HfZrCuAgSn4 in No. 6, 2 + 2 superlattice | r²SCAN | average bond length from Cu to its 12 closest atoms 2.950 angstrom | average bond length from Ag to its 12 closest atoms 2.986 angstrom